Simulation summary

Br substituting for S in PdSeS (space group P21/c) (1 in 8) was studied in r2SCAN, where its theoretical gap between the highest occupied and lowest unoccupied levels equals 0.000 eV.

trigonal Ge<sub>2</sub>Sb<sub>2</sub>Te<sub>5</sub> was studied in LDA, where its theoretical gap between the highest occupied and lowest unoccupied levels equals 0.076 eV.

Substitutional In on the Si site (site 5 of 5) in ordered Ge<sub>0.375</sub>Si<sub>0.625</sub> (space group P1) (1 in 20) was studied in GFN1-xTB (tight binding), where its theoretical gap between the highest occupied and lowest unoccupied levels equals 0.000 eV.

Within PBEsol, substitutional Ba on the Sr site in NiO<sub>6</sub>Sr<sub>2</sub>Te (space group I4/m) (1 in 6) (remark: not the ground state) is found to have a theoretical gap between the highest occupied and lowest unoccupied levels of 0.137 eV.

Within r2SCAN, a neutral Pt-site vacancy in half-Heusler BiLaPt (24-atom cell) is found to have a theoretical gap between the highest occupied and lowest unoccupied levels of 0.000 eV.

Within r2SCAN0, a neutral Si-site vacancy in N<sub>8</sub>Si<sub>3</sub>Zr<sub>3</sub> (space group R3) (28-atom cell) is found to have a theoretical gap between the highest occupied and lowest unoccupied levels of 2.428 eV.

Within r2SCAN, a neutral native As interstitial in luzonite-type In<sub>0.25</sub>Ga<sub>0.75</sub>As (32-atom cell) is found to have a theoretical gap between the highest occupied and lowest unoccupied levels of 0.074 eV.

Te substituting for Se (site 2 of 5) in Hf2Sn2S3Se5 (space group Pm) (1 in 10) was studied in HSE06, where its theoretical gap between the highest occupied and lowest unoccupied levels equals 0.091 eV.

Within PBEsol, substitutional Pb on the In site in CuPt-type In<sub>0.5</sub>Ga<sub>0.5</sub>As (1 in 7) is found to have a theoretical gap between the highest occupied and lowest unoccupied levels of 0.000 eV.

Within r2SCAN, GeSb<sub>2</sub>Se<sub>2</sub>Te<sub>2</sub> (space group R3m) is found to have a theoretical gap between the highest occupied and lowest unoccupied levels of 0.167 eV.

Within revTPSS, substitutional Te on the As site in ordered In<sub>0.5</sub>Al<sub>0.5</sub>Sb<sub>0.5</sub>As<sub>0.5</sub> (space group P3m1) (25% Te) is found to have a theoretical gap between the highest occupied and lowest unoccupied levels of 0.000 eV.

Substitutional P on the C site (site 6 of 8) in C<sub>2</sub>HfSi (space group P1) (1 in 16) was studied in PBEsol, where its theoretical gap between the highest occupied and lowest unoccupied levels equals 0.000 eV.

Within PBEsol, substitutional In on the Ge site (site 2 of 2) in ordered Sn<sub>0.5</sub>Ge<sub>0.25</sub>Si<sub>0.25</sub> (space group P3m1) (1 in 8) is found to have a theoretical gap between the highest occupied and lowest unoccupied levels of 0.000 eV.

Within r2SCAN, Cd<sub>2</sub>HgSeTe<sub>2</sub> (space group P3m1) is found to have a theoretical gap between the highest occupied and lowest unoccupied levels of 0.034 eV.

Substitutional Cu on the Mg site (site 1 of 2) in magnesium zinc oxide MgZn<sub>2</sub>O<sub>3</sub> (space group P3m1) (1 in 6) was studied in B3LYP, where its theoretical gap between the highest occupied and lowest unoccupied levels equals 2.824 eV, its cell spin magnetic moment equals 1 μ_B and its maximum spin magnetic moment on a single atom equals 0.735 μ_B.

Neutral W on the Se site in ordered WS<sub>1.5</sub>Se<sub>0.5</sub> (space group P3m1) (24-atom cell) was studied in HSE06 (remark: doubtful: the step to a band edge, which was taken from another method's bands, may not hold here), where its theoretical gap between the highest occupied and lowest unoccupied levels equals 0.000 eV.